Within DFT (r2SCAN), Li<sub>4</sub>BeAl<sub>3</sub> (P-4m2) is found to have a formation energy of -0.12 eV/atom.